crystal & space group & functional & remark & net moment [μB/atom] \\
\hline
Fe3 Ga1 Nb2 & P6_3/mmc, hexagonal & DFT (r2SCAN) & - & 0.00 \\
Zr4CuZn & P4/mcc & DFT (r2SCAN) & - & 0.00 \\
Bi2 Pt3 Se2 & I2_13, cubic & r2SCAN+rVV10 & - & 0.00 \\
O3 Sn1 Tl2 & Pnma, orthorhombic & DFT (r2SCAN) & - & 0.00 \\
YMgAl & P-62m & DFT (r2SCAN) & - & 0.00 \\
Nb1 O12 Sc6 & R-3, rhombohedral & DFT (r2SCAN) & the magnetic order is undecided & 0.05 \\
Hf1 Si1 V1 & I4/mmm, tetragonal & DFT (r2SCAN) & the magnetic order is undecided & 0.00 \\
Mg2Ag6In & P42/mnm & DFT (r2SCAN) & - & 0.00 \\
C1 Fe4 Ga2 Mn2 & P4/mmm, tetragonal & DFT (r2SCAN) & - & 1.83 \\
Hf2Hg & I4/mmm & DFT (r2SCAN) & - & 0.00 \\
ordered CdSnSb1.5As0.5 & C2, monoclinic & r2SCAN+rVV10 & - & 0.00 \\
ordered CuGaTe1.5S0.5 & C2, monoclinic & hybrid DFT (HSE06) & - & 0.00 \\